{"formula": "PtVS4", "sg": "P-3m1", "xc": "rev-vdW-DF2", "enthalpy of formation [eV/atom]": -0.70}
{"formula": "GaHfB4", "sg": "Immm", "xc": "RPA@r2SCAN", "enthalpy of formation [eV/atom]": -0.25}
{"formula": "HgAu2SiSe4", "sg": "I-42m", "xc": "DFT-r2SCAN", "enthalpy of formation [eV/atom]": -0.16}
{"formula": "CuPdPt2Sc4", "sg": "R-3m", "xc": "PET-OMat-S (machine-learned potential)", "enthalpy of formation [eV/atom]": -0.94}